DFT results

Ga2Na2Te3 (space group C2/m, no. 12)
functional: r²SCAN+rVV10
hole mass (at 11° from the normal to the ab plane): 0.38 m_e
hole mass (along b): 2.0 m_e
hole mass (at 11° from a): 2.2 m_e

Sr2TmRuO6 (space group P21/c)
functional: r²SCAN
hole mass (along b): 2.1 m_e
hole mass (along a): 2.3 m_e

Ag3S8Sc3Zr (space group R-3m, no. 166)
functional: r²SCAN
hole mass (in the ab plane): 0.80 m_e
hole mass (along c): 0.64 m_e

C8H14Cl2N10 (space group P-1, no. 2)
functional: r²SCAN+rVV10
hole mass (at 10° from [111]): 1.4 m_e
hole mass (at 7° from a): 5.6 m_e
hole mass (at 15° from [01−1]): 32 m_e